First-principles data

Q: What does B3LYP-D4/C-PCM with no outer waters give for [Ba(HO₂)(H₂O)₈]⁺ in aqueous solution (capped square antiprismatic, singlet, ligand bound by 1 O, protonated at O; ligand, in any protonation state: peroxide)?
A: The bond length from Ba to the ligand's O is 2.819 Å, the shortest bond length from Ba to water is 2.824 Å and the longest bond length from Ba to water is 2.990 Å.